Calculated properties

r2SCAN+rVV10 run on Cd3Se2S (010) surface (space group Cc, #9) finished: ionization potential (IP) = 6.04 eV
r²SCAN run on Pa2Sn4O9 (space group C2/m, #12) finished: volume = 16.4 Å³/atom
r²SCAN run on Y2Zr2O7 (space group P1) finished: total magnetic moment per atom = 0.00 μ_B/atom
derived from G0W0@HSE06 run on ZnTe (zinc telluride) (space group R-3, #148), start: HSE06 finished: G0W0 correction to the HSE06 band gap = 0.62 eV
r²SCAN run on SrYSnSb3 (space group P4mm) finished: mass per unit volume = 6.15 g/cm³, E_hull (compound itself excluded from the hull) = 195 meV/atom, cohesive energy = 3.49 eV atom⁻¹, N(EF) = 0.38 per eV per atom
r²SCAN run on LaAu3Zn5 (space group Pnma, #62) finished: mass per unit volume = 10.65 g/cm³, E_hull (compound itself excluded from the hull) = 4 meV/atom, cohesive energy = 2.86 eV atom⁻¹, N(EF) = 0.40 per eV per atom
r²SCAN run on Mn3N (space group Amm2, #38) finished: rigidity modulus = 88 GPa, Young modulus = 204 GPa
G0W0@HSE06 run on TiMo6Se8 (space group P-1), start: HSE06 finished: lowest direct HSE06+G0W0 bandgap = 0.30 eV, difference between the lowest direct and fundamental band gaps (E_dir − Eg) from G₀W₀ on top of HSE06 = 0.09 eV
HSE run on LiBe3AlC2H2 (space group P63mc, #186) finished: calculated smallest valence-to-conduction band separation at the same k-point = 3.43 eV
r²SCAN run on MnAu2Sn3 (space group R-3c, #167) finished: total magnetic moment per atom = 0.00 μ_B/atom
r2SCANh run on Li2MnGaN4 (space group I-4) finished: calculated bandgap = 0.82 eV
r2SCAN+U run on GaV2O4 (space group I41/amd) finished: rigidity modulus = 76 GPa, Young modulus = 204 GPa
r²SCAN run on α-tellurium(IV) oxide finished: mass per unit volume = 5.86 g/cm³, E_hull (compound itself excluded from the hull) = -63 meV/atom, cohesive energy = 3.71 eV atom⁻¹; vs experiment: density = 5.9 g/cm³, cohesive energy = 3.495 eV per atom
r²SCAN run on Mn3Pb (010) surface (space group Cmcm, #63) finished: surface energy per unit area = 0.64 J/m^2
r²SCAN run on Sc4CoRu7Sb4 (space group P-43m, #215) finished: formation energy = -0.61 eV atom⁻¹
r2SCAN+rVV10 run on HfSiF8 (space group P-1) finished: volume = 13.8 Å³/atom
r2SCAN+rVV10 run on Rh2ZrS5 (space group P-1, #2) finished: mass per unit volume = 5.02 g/cm³, E_hull (compound itself excluded from the hull) = 103 meV/atom, cohesive energy = 5.10 eV atom⁻¹
r²SCAN run on Na2Ba5Sr10Si32 (space group P1, #1) finished: mass per unit volume = 3.17 g/cm³, E_hull (compound itself excluded from the hull) = 31 meV/atom, cohesive energy = 4.04 eV atom⁻¹
r2SCAN+rVV10 run on W2Te3 (space group R-3) finished: volume = 25.3 Å³/atom
r²SCAN run on Y2In3N5 (space group P31m, #157) finished: total magnetic moment per atom = 0.00 μ_B/atom
AFQMC on cohesion (against r2SCAN) run on CsInO2 (space group R-3m) finished: AFQMC correction to the cohesive energy = 0.06 eV atom⁻¹
r²SCAN run on Sc7N (space group P63/mmc, #194) finished: formation energy = -0.53 eV atom⁻¹
HSE run on Na4WO5 (space group P-1) finished: calculated bandgap = 5.04 eV
r2SCAN+U run on FeGaO3 (space group P63/mmc) finished: mass per unit volume = 5.48 g/cm³; vs experiment: FeGaO3 (Pna21): density = 5330 kg/m³